At the r2SCAN level, P21/c Hf0.5Zr0.5O2 co-doped with 6.25% Al and 6.25% Ga on the cation sublattice, charge-compensated by vacancies on 3.12% of O sites (fully relaxed, single Hf14Zr14Al2Ga2O62 SQS) (remark: not checked against measurements; the polar phase is strongly distorted) shows a relative energy (polar Pca2_1 phase = 0) of -51.1 meV per formula unit.